Calculated properties

## bare W(110), reaction HfCp2Cl2 → C10H9Cl2Hf* + H* (by C-H scission; HfCp2Cl2 = dichlorobis(cyclopentadienyl)hafnium) at a full inhibitor layer of aniline (bound by aniline → C6H6N* + ½ H2; 2.7 per nm²), 1.48 nm² cell
r²SCAN+rVV10 results
Bader charge of the reacting C atom at the transition state: -0.41 e
Bader charge of the reacting H atom at the transition state: -0.15 e